HfZrO4 in No. 7, Ta incorporated on the Hf sublattice, polar orthorhombic phase, Hf and Zr in alternate (001) planes, charge -2, spin 1/2, about C1 symmetry, nucleus: Hf with 7 O at 2.06 to 2.44 Å, 3.13 Å from the atom with the most spin by DFT-HSE06 (remark: hardly checked against measurements for such a metal; this charge is never the stable one; the isotropic part lacks core polarization) → A_iso(¹⁷⁷Hf) 22.3 MHz, dipolar ¹⁷⁷Hf hyperfine coupling constant T (A∥ = a_iso + 2T) 3.78 MHz
polar orthorhombic HfO2 in No. 29, Si–vacancy complex (Si_Hf–V_O), charge +1, spin 1/2, on the O site with 4 Hf at a mean 2.18 Å, about C1 symmetry, nucleus: Hf with 6 O at 2.02 to 2.26 Å, with the most spin by DD-PBE0 on HSE06 geometries (remark: hardly checked against measurements for such a metal; the electron may be partly the host's own; the orbital term is left out, and may be large; the isotropic part lacks core polarization) → A_iso(¹⁷⁷Hf) 156 MHz, dipolar ¹⁷⁷Hf hyperfine coupling constant T (A∥ = a_iso + 2T) 12.1 MHz
HfSiO4 in No. 141, F–P complex (F_O–P_Si), charge +1, spin 1/2, about Cs symmetry, nucleus: Hf with 7 O at 2.09 to 2.26 Å and 1 F at 2.22 Å, 3.52 Å from the atom with the most spin by r2SCAN on HSE06 geometries (remark: this charge is never the stable one; the isotropic part lacks core polarization) → A_iso(¹⁷⁷Hf) 16.1 MHz, dipolar ¹⁷⁷Hf hyperfine coupling constant T (A∥ = a_iso + 2T) 1.56 MHz